Calculated properties

| formula | space group | case | theory | remark | result |
|---|---|---|---|---|---|
| Ta4Nb3C7 | R-3m, #166 | Ti at the Ta position (site 1 of 2), 8.33% Ti-doped | r²SCAN+SOC | - | density of states within about 0.4 eV of the Fermi level 0.319 states/eV per atom |
| FeCo2Pd2 | P-1, #2 | - | DFT-PBEsol | - | density of states within about 0.4 eV of the Fermi level 1.011 states/eV per atom; spin polarisation near the Fermi level -57.15 %; largest spin moment on one atom 2.739 μB |
| YScCr2O8 | I-4m2, #119 | - | DFT-PBEsol | without LO-TO splitting | highest zone-center phonon 891 cm⁻¹ |
| Ir2Al3 | P-3m1, #164 | neutral Kr in an interstitial position, 45-atom simulation cell, Al-rich chemical potentials | OFR2 | doubtful: it includes the strain energy of another functional's geometry | formation energy 4.12 eV |
| InGa5S6 | P3m1, #156 | Zn at the In position, 1 of 4 replaced | MGGAC | - | largest spin moment on one atom 0.128 μB |
| BaAsF | Cmcm, #63 | (001) slab, 10.8 Å thick film | HISS+SOC | doubtful: this k-mesh is coarse for a metal | work function 2.93 eV |
| LaAgAsF | - | slab cut parallel to the (100) plane, ≈8-Å-thick layer with the outermost F substituted by Br, indices in the ordered crystal's lattice basis | DFT-r2SCAN | - | ionization energy 4.23 eV |
| SrPdIn | Pnma, #62 | (001) slab, 16.9 Å thick film | DFT-r2SCAN | - | work function 2.60 eV |
| TaMo15Ga8C8 | P3m1, #156 | - | DFT-r2SCAN | - | lattice constant a 6.132 Å; lattice constant c 13.07 Å |
| BaMgCu | P4/nmm, #129 | - | DFT-PBEsol | - | density of states within about 0.2 eV of the Fermi level 0.750 states/eV per atom |
| YZr2Cu9 | R-3m, #166 | neutral Y-on-Zr antisite defect, 36 atoms per supercell | DFT-r2SCAN | - | density of states within about 0.4 eV of the Fermi level 0.668 states/eV per atom |
| PdNiGe | P4/nmm, #129 | neutral N in an interstitial position, 24 atoms per supercell | OFR2 | - | density of states within about 0.4 eV of the Fermi level 0.427 states/eV per atom |